First-principles data

Fe-Pt-Co compound Fe2PtCo [#47], (110) face, slab thickness = 4.2 Å
functional: GGA-PBEsol
work function Φ: 4.92 eV

(100)-oriented ordered Ga0.2Al0.8Sb surface [#44], slab thickness = 6.5 Å
functional: GGA-PBEsol
remark: doubtful
work function Φ: 4.85 eV

niobium tantalum carbide NbTaC [#156], (11-20) face, slab thickness = 4.7 Å
functional: GGA-PBE
work function Φ: 3.52 eV

Ta-W-Mo compound Ta2WMo2 [#12], (100) face, slab thickness = 13.1 Å
functional: GGA-PBE
work function Φ: 3.99 eV

TiTaRu2 [P4/mmm], (110) surface, 4.3 Å film
functional: r²SCAN
work function Φ: 4.36 eV

lithium cadmium oxide LiCdO2 [#166], (11-20) face, slab thickness = 9.6 Å
functional: vdW-DF-C09
work function Φ: 5.42 eV

(0001)-oriented ordered W0.8Mo0.2 surface [#166], slab thickness = 4.6 Å
functional: GGA-PBE
work function Φ: 3.92 eV

Ag-In compound Ag2In [#160], (11-20) face, slab thickness = 6.1 Å
functional: r²SCAN
work function Φ: 4.15 eV